Calculated properties

Task: estimate the HISS result for neutral platinum on the scandium site (4-fold site) in Sc6PtSe2 (P-62m) (27-atom cell).
Answer: density of states within about 0.4 eV of the Fermi energy 0.539 states/eV per atom

Q: What does HISS give for FeCo2Pt(100) surface (I-4m2) (3.6 Å film) (remark: doubtful: the run may have ended in a false, metastable or unconverged electronic or spin state)?
A: The total magnetic moment per atom is 1.95 Bohr magnetons per atom.

Task: estimate the HSE12 result for La3Ni4Si2(010) surface (C2/m) (6.0 Å film).
Answer: calculated E_gap 0.00 eV

Q: What does GGA-PBEsol give for a rhenium atom occupying a copper lattice site in rhombohedral perovskite LaCuO3 (1 in 8) (remark: doubtful: two programs disagree under PBEsol)?
A: The substitutional energy is -4.80 eV.

Task: estimate the PBEsol+SOC result for Ta substituting for As in beta-As2Te3 (R-3m) (1 in 14) (remark: doubtful: the moment doesn't fit the electron count, so bands are partly filled on this k-mesh).
Answer: M_tot per cell 1.343 μB, maximum local spin moment 0.496 μB and magnitude of the largest atomic orbital magnetic moment 0.104 μB

Task: estimate the r2SCAN meta-GGA result for double perovskite Sr2YSbO6(010) surface (11.7 Å film).
Answer: EA 3.06 eV

Q: What does HSE06 hybrid DFT give for NaP (P212121)?
A: The calculated direct gap Eg,dir is 1.634 eV.

Q: What does r²SCAN+D3(BJ) give for a two-dimensional crystal of HfSeHBr (R3m) (2 layers) (remark: doubtful)?
A: The EA is 5.18 eV.